Calculated properties

r2SCAN+U gives Mg5Mn2O8 (Immm) a calculated bandgap of 1.2 eV.
DFT-r2SCAN gives trigonal Cu3Be5Fe2O5 (No. 156) a cell volume per atom of 9 Å3/atom.
DFT-r2SCAN gives MnRh2ZnSb (P3m1) a ΔEf of -0.5 eV/atom.
DFT-r2SCAN predicts that hexagonal Ni7In4 (No. 194) has a cell volume per atom of 14 Å3/atom.
DFT-r2SCAN gives the (011) facet of orthorhombic Ca2Pt (No. 62) a work function φ of 2.7 eV.
DFT-r2SCAN predicts that trigonal HfMnAs2 (No. 164) has a ΔEf of -0.8 eV/atom.
DFT-r2SCAN predicts that Sr2CaWO6 (P21/c) has an electronic part of the relative permittivity at the r²SCAN level of 3.99.
r2SCAN+rVV10 gives orthorhombic ordered Ge0.25Si0.75C (No. 31) a compression modulus of 221 GPa.